Calculated properties

With HSE06 hybrid DFT, we obtain for the (11-20) surface of SrBaNCl (R3m) (3.9-Å-thick slab) an electron affinity χ of 1.2 eV.

Calculations on Mg substituting for Ti (site 2 of 4) in Ti5NbC3 (C2/m) (1 in 20) with PET-OMat-S (machine-learned potential) yield a ΔE_sub of 2.1 eV.

With PET-MAD-S 1.6 (machine-learned potential), we obtain for Ba7SrPb2Te10 (Amm2) an E_f of -1.8 eV per atom.

Calculations on the (11-20) surface of MgHg2Zn2Te5 (R3m) (6.7 Å film) with HSE06 hybrid DFT yield a surface energy of 0.2 J/m^2.